## InGaSeTe (R3m, rhombohedral), sheet, 1-layer-thick film
r²SCAN+D3(BJ) results
calculated VBM–CBM gap: 2.12 eV

## VGe2Sb (R3m)
LDA+SOC results
remark: doubtful: it includes the strain energy of another functional's geometry
E_f: 0.17 eV per atom

## ThTl3 (Pm-3m, cubic)
PBEsol results
cell volume per atom: 26.7 Å³/atom

## Ta2W2TiC5(110) surface (I4/mmm, tetragonal), film 6.6 angstroms in thickness
r2SCAN results
remark: doubtful: it includes the strain energy of another functional's geometry
E_surf: 1.47 J/m²

## ThBi2 (P4/nmm), (100) surface, 6.8 Å film
PET-OMat-S (machine-learned potential) results
E_surf: 0.81 J/m²

## SrZrIn6 (P4/mmm)
MACE-MPA-0 (machine-learned potential) results
Hill-averaged shear modulus G_H: 25.98 GPa
Young's modulus E in the Hill approximation: 66.92 GPa
elastic constant C11: 79.84 GPa
elastic constant C12: 42.23 GPa
elastic constant C13: 37.87 GPa
elastic constant C33: 78.30 GPa

## MgO, (110) film, about 10 Å thick
HSE06 results
ionization energy: 5.74 eV

## Ba2CuO3 (Immm)
PBEsol results
cell volume per atom: 16.7 Å³/atom

## Ta6C2N(11-20) surface (P312, trigonal), film 5.4 angstroms in thickness
PBE results
average nearest-neighbor distance: 2.093 Å
separation of the film's two opposite outermost atomic planes: 4.145 Å
minimum interatomic distance: 2.050 Å

## AlGaAs2 (P4/mmm, tetragonal)
PBE results
volumetric mass density: 5.338 g/cm^3
average nearest-neighbor distance: 2.674 Å
average distance between Al and its 6 nearest neighbours: 2.677 Å
average distance between Ga and its 6 nearest neighbours: 2.677 Å

## Sc5InN6(100) surface (C2/m, monoclinic), film 14.3 angstroms in thickness
LDA results
remark: doubtful: it includes the strain energy of another functional's geometry
E_surf: 3.00 J/m²

## MoCrTe4 (P-6m2, hexagonal)
LDA results
near-Fermi-level density of states (DOS, window half-width ≈ 0.4 eV): 0.330 states/eV per atom
largest local magnetic moment (spin contribution): 0.002 μB